| Crystal | Space group | Case | Theory | Remark | Δγ per 1% of sites (dilute random solution estimate) [mJ/m²] |
|---|---|---|---|---|---|
| Cu | No. 225 | Cd_Cu at the (111) CTB | r2SCAN meta-GGA | this method missed its lab check | -1.1 |
| Ir | No. 225 | Cu_Ir at the ISF on the (111) plane | r2SCAN meta-GGA | this method missed its lab check | -16.8 |
| Au | No. 225 | Nb_Au at the (111) CTB | r2SCAN meta-GGA | this method missed its lab check | 2.9 |
| Ru | P63/mmc | Co on Ru's site at the I1 stacking fault on (0001) | r2SCAN meta-GGA | this method missed its lab check; the reference site may not be converged | -5.2 |
| Rh | No. 225 | Re_Rh at the (111) CTB | r2SCAN meta-GGA | this method missed its lab check | -6.8 |
| Ag | No. 225 | Au_Ag at the ISF on the (111) plane | r2SCAN (VASP) | this method missed its lab check; no larger than its uncertainty | 0.3 |
| Al | No. 225 | Cr_Al at the (111) CTB | r2SCAN meta-GGA | this method missed its lab check; the reference site may not be converged | 4.9 |
| Pt | Fm-3m | Pd on Pt's site at the intrinsic stacking fault on (111) | r2SCAN meta-GGA | this method missed its lab check | -1.8 |